DFT results

formula; space group; system; method; maximum long-time d-shell magnetic moment in the paramagnetic phase [μB]; largest instantaneous d-electron local moment [μB]
PdNi4Cu4; I4/mmm; (001) surface, 3.5 Å film; PBEsol+DMFT; 0.665; 1.021